Calculations on Se [Pbam] with r2SCAN+D3(BJ) yield a density of states within about 0.4 eV of the Fermi level of 0.446 states/eV per atom.
Calculations on the (10-10) surface of PbZnSSe [P63mc] (10.2 Å film) with r²SCAN yield an ionization energy of 5.44 eV.
With r²SCAN, we obtain for neutral V(O) (site 2 of 4) in InScSi2O7 [C2] (relative to the pure elements, supercell of 33 atoms) a formation energy of 5.40 eV.
Calculations on Ta(Zr) in TiZrHf2O8 [P-42m] (substituted fraction x = 1/4) with PBE+U yield a calculated widest gap near the Fermi level of 3.414 eV and a calculated gap between filled and empty levels of 0.177 eV.
With LDA, we obtain for a free-standing 2D crystal of PdSeO3 [P21/m] (2L) an electron affinity of 4.45 eV.
Calculations on neutral V(P) (site 2 of 3) in B2NP [Cm] (cell size N_atoms = 36) with r²SCAN yield a calculated widest gap near the Fermi level of 0.598 eV and a calculated gap between filled and empty levels of 0.598 eV.
Calculations on neutral V(Al) (next to 4 As) in Al4PAs3 [Amm2] (cell size N_atoms = 64) with LDA (remark: doubtful) yield a net spin moment of the cell of 0.357 μB and a largest spin moment on one atom of 0.081 μB.
Calculations on MoTiLa2N4 [P-6m2] with r²SCAN yield a density of states within about 0.4 eV of the Fermi level of 0.250 states/eV per atom.
With PBE, we obtain for AgNa3I4 [P-43m] a mean electron effective mass of 0.33 m_e.
Calculations on neutral V(Ga) (next to 1 N) in Al2Ga2N3Sb [Pm] (cell size N_atoms = 32) with r²SCAN yield a mean outward shift of the defect site's first shell of neighbours of 0.069 Å and a largest shift of a host atom of 0.101 Å.
Calculations on the Si3C2Ge(100) surface [I-4m2] (slab thickness = 4.9 Å) with PBEsol yield a mean distance to the nearest neighbour of 1.950 Å, a distance between the film's outermost nuclei of 4.641 Å and a shortest distance between two atoms of 1.822 Å.
With HSE06@PBE, we obtain for a sheet of SnPtS2Se2 [Pm] (1 layer) (remark: doubtful) an ionization energy of 5.92 eV.
Calculations on the (001) surface of Al4SiO8 [C2/m] (22.1 Å film) with RPBE yield an electron affinity of 3.69 eV.
With optB86b-vdW, we obtain for the VGaC2(11-20) surface [R3m] (slab thickness = 9.8 Å) an ionization energy of 4.65 eV.
With PBE+D2, we obtain for the marcasite RuP2(100) surface (slab thickness = 12.8 Å) a work function of 4.93 eV.
With PBEsol, we obtain for the Bi2SrO6(11-20) surface [P-31m] (slab thickness = 5.6 Å) a surface energy of 0.92 J/m2.
Calculations on the TiSiN2O(010) surface [Cc] (slab thickness = 5.8 Å) with TPSS yield an electron affinity of 3.17 eV.
Calculations on a (100) film of PtPd (about 9 Å thick ({111} on the underlying cubic axes), with Co for the outermost Pd) with PBE yield a calculated band gap of 0.00 eV.
With PBEsol, we obtain for ZnGeHfSnO6 [R3] (remark: doubtful: the cell and its end members may not have kept one structure) an energy of mixing from ZnGeSn2O6 and ZnGeHf2O6 in the R3 structure of 5.527 meV/atom.
Calculations on Ga2Cd3GeO8 [Cm] with LDA yield a volume of 11.8 Å³/atom.
Calculations on a free-standing 2D crystal of In2SeS [R3m] (4L) with PBE+D3(BJ) (remark: doubtful) yield an ionization energy of 5.89 eV.
Calculations on the monoclinic Cu2GeS3(010) surface (slab thickness = 5.7 Å) with PBE yield a mean distance to the nearest neighbour of 2.245 Å, a distance between the film's outermost nuclei of 4.213 Å and a shortest distance between two atoms of 2.209 Å.
With PBEsol, we obtain for In3Al3As2PBi3 [Cm] (remark: doubtful: it includes the strain energy of another functional's geometry) an energy of mixing from InAlAsBi and InAlPBi in the R3m structure of -0.396 meV/atom.
Calculations on a free-standing 2D crystal of ZrSSe [Cm] (2L) with rVV10 yield an electron affinity of 5.35 eV.